Computed values

Compound  Symmetry  System  expt.  Method  Remark  Specific surface energy [J/m²]
Ti2SiGe  C2/m  (010) surface, 7.3 Å film  -  PW91  doubtful: it includes the strain energy of another functional's geometry  1.49
L1₀-ordered AuAg (1 0 1) surface  -  film 12.0 angstroms in thickness  -  PW91  doubtful: it includes the strain energy of another functional's geometry  0.72
Pd1 S1 Se1 (0 1 0) surface  P21/c  film 11.5 angstroms in thickness  -  PBEsol  -  0.65
ScInN2  C2/m  (010) surface, 8.1 Å film  -  vdW-DF-cx  doubtful: it includes the strain energy of another functional's geometry  2.49
face-centered cubic Ru (0 0 1) surface  -  film 9.4 angstroms in thickness  -  PET-OMat-S (machine-learned potential)  -  3.01
O6 Ta2 Zn1 (0 0 1) surface  C2  film 11.7 angstroms in thickness  -  PBEsol  -  1.35
Hf1 O4 Ti1 (1 0 0) surface  Pmn21  film 3.9 angstroms in thickness  -  PBEsol  -  0.49
As1 Li1 Mn1 (1 0 0) surface  P4/nmm  film 5.7 angstroms in thickness  -  LDA  not the ground state; doubtful: it includes the strain energy of another functional's geometry  1.05
stishovite (SiO2)  P42/mnm  (001) surface, 5.4 Å film  SiO2 (amorphous): mean surface energy 0.259 J/m² (296 K, surface enthalpy, dried precipitated silica gel, heat of solution calorimetry)  PW91  doubtful: it includes the strain energy of another functional's geometry  0.67
CsCl-type RbI (1 1 0) surface  Pm-3m  film 18.5 angstroms in thickness  -  PBE  doubtful: it includes the strain energy of another functional's geometry  0.10
Al1 O3 Y1 (11-20) surface  R-3c  film 10.5 angstroms in thickness  -  PBE  doubtful: it includes the strain energy of another functional's geometry  1.26
Co  Fm-3m  (110) surface, 7.3 Å film  Co (Fm-3m): mean surface energy 1.95 J/m² (solid-vapour, near melting point)  PBEsol  doubtful: it includes the strain energy of another functional's geometry  3.39
Ge1 Ni1 Pd1 (1 0 0) surface  P4/nmm  film 7.3 angstroms in thickness  -  RPBE  doubtful: it includes the strain energy of another functional's geometry  1.38
S1 Te2 Zn3 (0 1 0) surface  Cm  film 6.3 angstroms in thickness  -  PBEsol  doubtful: it includes the strain energy of another functional's geometry  0.36
TiSi2-type TiGe2 (1 0 0) surface  -  film 3.7 angstroms in thickness  -  r2SCAN  -  1.44
C2 Cs2 Pt1 (11-20) surface  P-3m1  film 11.5 angstroms in thickness  -  LDA  doubtful: it includes the strain energy of another functional's geometry  0.32